Crystal, Symmetry, Theory, Plasma frequency ωp [eV], Root-mean-square Fermi velocity [×10⁵ m/s], Figure of merit ρ0λ [×10⁻¹⁶ Ω m²], Minimum plasma energy ħω_p [eV], Largest principal plasma frequency [eV], ρλ along the most favorable axis [×10⁻¹⁶ Ω m²]
CaMg4Pd15, "P4/mmm, #123", DFT (r2SCAN), 4.64, 3.81, 11.0, 4.13, 4.88, 10.2